Computed values

## SrRh$_{2}$Ga$_{2}$ [Fddd]
r2SCAN results
lightness (L*): 77
a* coordinate in CIELAB color space: 0.00
yellowness (b*): 2
chroma in the CIE L*a*b* colour space: 2

## C$_{12}$H$_{19}$NO$_{7}$ [P2$_{1}$]
r2SCAN+rVV10 results
average volume per atom: 8.1 A^3/atom

## Rb$_{3}$Pu$_{2}$HfTe$_{6}$ [C2/m]
r2SCAN+rVV10 results
net magnetic moment μ: 0.92 Bohr magnetons per atom

## CsAuPaS$_{3}$ [Cmcm]
r2SCAN+rVV10 results
centroid of the occupied Pa 5f PDOS (E$_{VBM}$ = 0): -1.20 eV
per-atom electron population of the occupied S(3p) states: 4.6
centroid of the occupied S 3p PDOS (E$_{VBM}$ = 0): -3.88 eV